Calculated properties

SiO<sub>2</sub>(101) (α-cristobalite, 4.9 single silanols/nm²), band of the O-H stretch of weakly hydrogen-bonded OH bonded to Si (the lower in wavenumber of 2 such; one mode per cell) at the reacting site before the step O-HfI3* + H → O-HfI2* + HI (earlier: HfI4 binds at O-H and loses I as HI), 1.6 nm² supercell by DFT-PBEsol (remark: such values missed their lab check in r2SCAN+rVV10) → harmonic frequency ω 3420 cm^-1